{"compound": "Cu substituting for Ru at the Σ9 (221)[1-10] symmetric tilt grain boundary in CsCl-type RuAl", "system": "one solute atom per 0.80 nm²", "method": "DFT (PBEsol)", "remark": "not checked against measurements", "min E_seg vs. substitutional solute in bulk RuAl (E_seg < 0: segregation favored) [eV]": -0.17}